Computed values

According to r²SCAN, tetragonal HfTa4C4P (I4/mmm) has a ρ of 13.10 g/cc, a mean NN distance of 2.200 angstrom, an a of 3.288 angstrom, a length of lattice vector c of 23.01 angstrom and an average of the 6 shortest interatomic distances from the Ta site of 2.308 angstrom.